Calculated properties

N$_2$H$_4$* → 2 NH$_2$* on CO-precovered Mo(321) (9.0 CO/nm²) (lateral cell area: 1.11 nm²) was studied in rev-vdW-DF2 (remark: this method missed its lab check on clean surfaces' barriers; the layer rearranges into a lower form than its reference; the layer has a lower arrangement that the search missed; counts from the reactant's rearranged layer; the search may have missed a lower arrangement of the layer), where its activation energy from the adsorbed reactant equals 0.43 eV.
The lutetium-fluorine pair (Lu$_\text{Hf}$–F$_\text{O}$) in baddeleyite-type hafnium(IV) oxide (charge -1, spin 1/2, on the O site with 3 Hf at a mean 2.08 Å, about C1 symmetry, nucleus: Hf with 6 O at 2.07 to 2.28 Å and 1 F at 2.16 Å, with the most spin) was studied in HSE06 (remark: hardly checked against measurements for such a metal; the orbital term is left out, and may be large; the isotropic part lacks core polarization), where its smallest-magnitude principal value of the ¹⁷⁷Hf hyperfine tensor equals 3.14 MHz, its ¹⁷⁷Hf A-tensor eigenvalue of intermediate magnitude equals -15.2 MHz and its largest-magnitude principal value of the ¹⁷⁷Hf hyperfine tensor equals -22.6 MHz.
Within r2SCAN on r2SCAN+rVV10 geometries, a C atom (bonded to 3 H and C; one of 3 alike) of intact adsorbed dicobalt hexacarbonyl tert-butylacetylene on bare m-ZrO$_2$($\bar{1}$11) surface (at a coverage of 0.75/nm²) (remark: at best metastable, as a reacted form is lower) is found to have a Bader atomic charge q(C) in the electronic ground state of 0.07 e, a Bader charge on core-ionised C, counting the hole's positive charge of -1.06 e, an extra electrons in the adsorbate's Bader volumes with the core hole relative to the ground state (overestimate of charge transfer) of 0.13 and a spread of initial-state C 1s binding-energy shifts over like sites (maximum minus minimum) of 0.21 eV.
Within RPBE-D3(0) on r2SCAN+rVV10 geometries, one He atom on free-standing graphene with a trivacancy (remark: r2SCAN+rVV10 missed its lab check on the few such cases measured; partly strain, at r2SCAN+rVV10's lattice constant) is found to have an E$_{TS}$ − E$_{sheet}$ − E$_{gas}$ for permeation of 1.64 eV.
Within BEEF-vdW on rev-vdW-DF2 geometries, an ordered monolayer of the thiol C12H10S (R-SH → RS* + ½ H2, R = biphenyl-4-yl) on pristine Co(0001) (packing density 4.76 molecules/nm², 2 per supercell) (remark: not checked against measurements) is found to have a monolayer formation energy per molecule from the uncoated substrate and the vapor (negative values favorable) of -1.63 eV and a φ (uncoated substrate) of 5.14 eV.
Within RPBE//r2SCAN+rVV10, the etch step *WBr4 + *Br → WBr5(g) (the W is an adatom, and takes Br from the terrace) on W(110) with its terrace covered by 3.5 Br per nm² (A = 1.13 nm² per surface cell) (remark: not checked against measurements; a structure isn't fully relaxed) is found to have a reaction energy to the adsorbed product in its most stable configuration found of 0.53 eV.
MoHF$_5$ + SiH$_4$ → MoH$_2$F$_4$ + SiH$_3$F (gas-phase ligand exchange) was studied in PW6B95-D3(BJ)//ωB97X-D3(BJ) (remark: not checked against measurements; a species has a lower, rearranged form), where its heat of reaction ΔH at 298 K equals -69.5 kJ mol⁻¹.
the entrance-channel complex of the protolysis PtF$_6$(g) + CH$_3$CH(CH$_3$)OH(g) → Pt(CH$_3$CH(CH$_3$)O)F$_5$(g) + HF(g) (S = 1) was studied in ωB97X-D3(BJ), where its relative entropy at 298 K and 1 bar (vs. separated reactants) equals -138.3 J/(mol K), its sum of Hirshfeld charges on the atoms of the first reactant equals -0.51 e and its total spin population on the atoms of the first reactant equals 1.00.
C on O's site with added H near the interface of amorphous HfO2 on amorphous InGaZnO4 (6.7 Å into the amorphous InGaZnO4 from interface 1) was studied in HSE06 (remark: one site in one model; a metastable level; the glass itself may hold the carrier; the passivant doesn't stay bonded at the defect; includes a wider rearrangement of the stack; this method missed its lab check), where its E(+2/+1) − E$_V$, with E$_V$ of amorphous InGaZnO$_4$ equals 2.52 eV and its E(+1/0) − E$_V$, with E$_V$ of amorphous InGaZnO$_4$ equals 2.42 eV.
Within HSE06-D3(BJ)//r2SCAN+rVV10 with a ωB97M-V cluster correction, the etch step (*Si)GeCl3 + Cl(g) → *Si• + GeCl4(g) (Cl• breaking the last Ge-Si back bond, from the Ge side; once the site has reacted with 2 Cl2) on Si$_{0.5}$Ge$_{0.5}$(100)-(2×1), with one Cl on each dimer atom (Ge site with initial d(Ge–Cl) = 2.17, 2.18, 2.19 Å and d(Ge–Si) = 2.53 Å, 1.22 nm² supercell) (remark: not checked against measurements; includes the strain of a crowded layer; one random arrangement of the alloy) is found to have a product desorption energy of 0.41 eV.
Within G0W0@ωB97X-D3(BJ)//ωB97X-D3(BJ), gaseous AlF3(PMe3) (name: trifluoro(trimethylphosphine)aluminium) (remark: not checked against measurements) is found to have a binding energy of occupied level 14, counted from the highest, with levels of like energy grouped of 23.7 eV, a binding energy of occupied level 15, counted from the highest, with levels of like energy grouped of 25.6 eV and a binding energy of occupied level 16, counted from the highest, with levels of like energy grouped of 35.1 eV.
Fe_3 cluster on the clean GaAs(110) surface (lowest-energy flat-lying configuration) was studied in r2SCAN+rVV10 (remark: its magnetic state differs between methods), where its r$_{min}$(Fe-Fe) within the cluster equals 2.38 Å, its distance to the nearest surface As atom equals 2.44 Å, its q$_B$(cluster) equals 1.32 e, its net spin magnetisation of the cluster by Hirshfeld partitioning equals 9.1 Bohr magnetons and its adhesion energy relative to the free cluster frozen in its supported geometry (positive = bound) equals 5.98 eV.
the reactant complex (RC) of the oxidative addition MoBr$_4$(g) + H$_2$O(g) → MoH(OH)Br$_4$(g) (S = 1) was studied in PBE0-D3(BJ)//ωB97X-D3(BJ) (remark: not checked against measurements), where its enthalpy relative to the separated reactants at 298 K equals -53.8 kJ mol⁻¹.
Within TASK on r2SCAN geometries, rutile GeO2 (P42/mnm) with Ta on 4.17% of the Ge sites (1.5×10²¹ cm⁻³) (periodic array of neutral dopants, at the undoped r2SCAN lattice, no spin-orbit coupling) (remark: not checked against measurements) is found to have a calculated average energy above E$_v$ of the dopant-induced gap band in the majority-spin channel of 3.42 eV, a calculated in-gap impurity band minimum above the VBM (majority spin) of 3.40 eV, a calculated energy from the top of the valence band to the top of the majority-spin impurity band within the bandgap of 3.44 eV, a degree of filling of the spin-majority impurity band in the forbidden gap of 100 %, a fraction of the majority-spin in-gap impurity band localized on Ta of 77 % and a fraction of the majority-spin in-gap impurity band localized on the nearest neighbors of Ta of 4 %.
Within HSE06, a gold substitutional on gallium in beta-gallium sesquioxide in C2/m, no. 12 (charge -1, spin 1/2, on the Ga site with 6 O at a mean 2.00 Å, about C1 symmetry, nucleus: Ga with 6 O at 1.94 to 2.10 Å, 3.16 Å from the atom with the most spin) (remark: the isotropic part lacks core polarization) is found to have a ⁶⁹Ga principal hyperfine coupling constant (smallest in magnitude) of -19.7 MHz, a ⁶⁹Ga A-tensor eigenvalue of intermediate magnitude of -20.1 MHz and a ⁶⁹Ga A-tensor eigenvalue of largest magnitude of -20.7 MHz.
Within r2SCAN+rVV10//rev-vdW-DF2, the reaction Al(CH3CH(CH2)CH3)3* → Al(CH3CH(CH2)CH3)2* + CH3CH(CH2)CH3* on Al/Ni-terminated NiAl(110) precovered with 1.8 CH3CH(CH2)CH3 per nm² (lateral cell area: 1.64 nm²) (remark: the same calculation in rev-vdW-DF2 missed its lab check on clean surfaces' barriers) is found to have an E$_{TS}$ − E(gas-phase reactant) of -1.35 eV.
The titanium-nitrogen pair (Ti$_\text{In}$–N$_\text{O}$) in bixbyite diindium trioxide in Ia$\bar{3}$, no. 206 (minimum-energy configuration at every charge state) was studied in HSE06 (remark: not checked against measurements), where its change in defect formation energy at -1.5% volumetric strain under hydrostatic deformation, charge state +2, Fermi level at the VBM equals -46 meV, its change in defect formation energy at +1.5% volumetric strain under hydrostatic deformation, charge state +2, Fermi level at the VBM equals 40 meV, its change in defect formation energy at -2% biaxial strain in the (001) plane, most favorable orientation, charge state +2, Fermi level at the VBM equals -103 meV, its change in defect formation energy at +2% biaxial strain in the (001) plane, most favorable orientation, charge state +2, Fermi level at the VBM equals 28 meV, its change in defect formation energy at -1% strain under uniaxial stress along [110] for charge state +2, most favorable orientation, Fermi level at the VBM equals -39 meV and its change in defect formation energy at +1% strain under uniaxial stress along [110] for charge state +2, most favorable orientation, Fermi level at the VBM equals -16 meV.
gaseous SiH3(OCH2CF3) (name: (2,2,2-trifluoroethoxy)silane) was studied in binary-encounter-Bethe (BEB) theory on Hartree-Fock orbitals with an ωB97M-V threshold (remark: this method missed its lab check), where its peak electron-impact total ionization cross section (TICS) equals 11.1 Å².
Cleavage on the (10-10) plane of SnS2 in P-3m1 (1T polytype, cut between atomic planes 1.06 Å apart, with S outermost on both sides) was studied in r2SCAN+rVV10, where its rigid-body separation energy E$_{sep}$ at a crack opening of 1.05 Å equals 1.028 J m-2, its rigid-body separation energy E$_{sep}$ at a crack opening of 1.4 Å equals 1.262 J m-2, its rigid-body separation energy E$_{sep}$ at a crack opening of 1.9 Å equals 1.459 J m-2, its rigid-body separation energy E$_{sep}$ at a crack opening of 2.6 Å equals 1.601 J m-2, its rigid-body separation energy E$_{sep}$ at a crack opening of 3.6 Å equals 1.691 J m-2 and its unrelaxed cleavage energy at full separation equals 1.768 J m-2.
Within transition-state theory on RPBE//r2SCAN+rVV10, the etch step (*O)3Si(OH) + H2O(g) + H2O(g) → (*O)2Si(OH)2 + *OH + H2O(g) (H2O breaking the Si-O back bond, with a second H2O as the proton's relay) on α-cristobalite SiO2(101) with 4.9 NH2 per nm² (1.63 nm² cell) (remark: r2SCAN+rVV10 missed its lab check on barriers; a lower path may exist; the surface is metastable, as it has a lower form) is found to have a log10(k/s⁻¹) for barrier crossing from the adsorbed state at 25 °C of -22.4, a log10(k/s⁻¹) for barrier crossing from the adsorbed state at 250 °C of -7.9 and a log10(k/s⁻¹) for barrier crossing from the adsorbed state at 600 °C of -0.2.
Within LAK on r2SCAN geometries, a Zn atom (bonded to 5 O; to 4 O without the defect; 2.50 Å from the defect) at an O vacancy holding two H (charge +2; as one H on metal and a hydroxyl; the missing O was bonded to 1 Ga and 3 Zn; nearest metals Zn at 1.8 Å, Zn at 1.9 Å, Ga at 2.2 Å, Zn at 2.9 Å and Ga at 3.3 Å) in a-InGaZnO (In:Ga:Zn = 1:3:2) (remark: such values missed their lab check; a learned potential made the glass) is found to have a nuclear quadrupole coupling constant C_Q of ⁶⁷Zn of -9.1 MHz.
The etch step *Ta + *OH + HF(g) → *Ta-F + H2O(g) (HF turning OH into H2O) on amorphous Ta$_2$O$_5$ surface bearing 4.7 OH per square nanometer (initial-state d(Ta–O) = 1.90, 1.90, 1.90, 2.04, 2.09, 2.10 Å, 1.27 nm² surface cell) was studied in RPBE//r2SCAN+rVV10 (remark: not checked against measurements; a higher saddle may lie on the way; one patch of a glass that a learned potential made; the saddle covers only a later part of the step; the saddle covers only part of the step; the surface is metastable, as it has a lower form), where its activation energy of the reverse reaction starting from the adsorbed products equals 0.24 eV.
Within PBEsol ΔSCF on r2SCAN+rVV10 geometries, a C atom (in C12H9Co2O6; bonded to O and Co, and to N of the surface; one of 2 alike) of reacted dicobalt hexacarbonyl tert-butylacetylene (split into C12H9Co2O6 (on N and Si) and H (on N)) on bare (0001)-oriented β-Si$_3$N$_4$ surface (at a coverage of 0.67/nm²) (remark: not checked against measurements; the surface is metastable, as it has a lower form; other products may be lower; less sure, as electrons probably drifted into a level that the hole pulls down) is found to have a core-level C 1s binding-energy shift (relative to C bonded to O and Co in gaseous CCTBA, a mean over 6 such atoms) of -0.88 eV.
Within HSE06 on r2SCAN geometries, an O atom (bonded to 2 Ga and 1 Zn at 1.87 to 1.93 Å) in a-InGaZnO (In:Ga:Zn = 1:4:1) (no defects, quench #3) (remark: such values missed their lab check; a learned potential made the glass; the sign means little, as η is near 1) is found to have a C_Q (e²qQ/h) of ¹⁷O of 4.68 MHz.